DFT results

According to DFT-PBEsol, ordered Hf₀.₅Zr₀.₅ (space group No. 187) has a formation enthalpy of 0.00 eV/atom.